{"formula": "Fe2RhSi", "sg": "P4_2/mmc", "xc": "DFT-r2SCAN", "density [g/cm³]": 8.31, "energy above competing phases [meV/atom]": 41, "cohesive energy [eV/atom]": 5.26, "states at Fermi level [per eV per atom]": 0.44}
{"formula": "KMnO2", "sg": "C2/m", "xc": "DFT-r2SCAN", "volume [Å³ per atom]": 13.5}
{"formula": "Li2ZrWO6", "sg": "R3", "xc": "DFT-HSE06", "theoretical least direct gap [eV]": 4.80}
{"formula": "Ti2CO2", "sg": "R-3m", "xc": "r²SCAN+rVV10", "theoretical least direct gap [eV]": 0.84}
{"formula": "reidite (ZrSiO4)", "sg": "I41/a", "xc": "DFT-r2SCAN", "density [g/cm³]": 5.15, "energy above competing phases [meV/atom]": 69, "cohesive energy [eV/atom]": 6.97, "observed": "density = 5.19 g/cm³ (scheelite type)"}
{"formula": "Fe3Ni4As4", "sg": "P4mm", "xc": "DFT-r2SCAN", "density [g/cm³]": 7.69, "energy above competing phases [meV/atom]": 78, "cohesive energy [eV/atom]": 4.15, "states at Fermi level [per eV per atom]": 0.53}
{"formula": "ScFe3Co2", "sg": "P6/mmm", "xc": "DFT-PBE", "energy of formation [eV per atom]": -0.10}
{"formula": "Eu2HClF2", "sg": "Pmn2_1", "xc": "DFT-r2SCAN", "volume [Å³ per atom]": 17.2}
{"formula": "stannite-type Cu2FeSnSe4", "xc": "DFT-r2SCAN", "net moment [μB per atom]": 0.00}
{"formula": "Mn3RuSnSb3", "sg": "C2/c", "xc": "DFT-r2SCAN", "net moment [μB per atom]": 1.33}
{"formula": "Ce3BeSi5", "sg": "P-62m", "xc": "DFT-PBE", "net moment [μB per atom]": 0.00}
{"formula": "SrBe4CdAs4", "sg": "P-3m1", "xc": "DFT-HSE06", "theoretical least direct gap [eV]": 1.60, "density [g/cm³]": 4.98}
{"formula": "perovskite NdCuO3", "sg": "Pnma", "xc": "DFT-r2SCAN", "density [g/cm³]": 7.53, "energy above competing phases [meV/atom]": -7}
{"formula": "MgCu2-type LaAl2", "xc": "DFT-r2SCAN", "volume [Å³ per atom]": 22.4}
{"formula": "Cs2FeBr6", "sg": "Fm-3m", "xc": "DFT-PBE", "largest atomic moment [μB]": 3.33, "magnetisation [T]": 0.14, "size of the spin polarisation at Fermi level [%]": 89}
{"formula": "Li6BN2H3", "sg": "I4/mmm", "xc": "DFT-r2SCAN", "volume [Å³ per atom]": 9.9}
{"formula": "RbCaF3", "sg": "Pm-3m", "xc": "DFT-r2SCAN", "centre of the filled Rb p states [eV]": -7.09, "height of the F p band's lower edge above the Rb p band's upper edge [eV]": 5.73}
{"formula": "NiMo2O7", "sg": "R-3", "xc": "DFT-PBE", "density [g/cm³]": 3.13, "energy above competing phases [meV/atom]": -18, "cohesive energy [eV/atom]": 5.67}
{"formula": "SrLaNi2As2", "sg": "P6_3/mmc", "xc": "DFT-r2SCAN", "net moment [μB per atom]": 0.00}
{"formula": "Fe3O2Br5", "sg": "Imm2", "xc": "PBE+U", "largest atomic moment [μB]": 3.40, "magnetisation [T]": 0.00, "lead of parallel spins over the best other order [meV per magnetic atom]": -295}
{"formula": "CuAu3S4", "sg": "C2/m", "xc": "r²SCAN+rVV10", "volume [Å³ per atom]": 20.4}
{"formula": "HfSe2", "sg": "Pnnm", "xc": "DFT-PBE", "net moment [μB per atom]": 0.00}
{"formula": "UO3", "sg": "C222_1", "case": "no spin", "xc": "DFT-r2SCAN", "energy of formation [eV per atom]": -3.17, "observed": "UO3 (orthorhombic): formation enthalpy = -1223.8 kJ/mol (298 K)"}
{"formula": "In3Hf4Ta3O20", "sg": "P-1", "xc": "r²SCANh", "theoretical band gap [eV]": 4.61}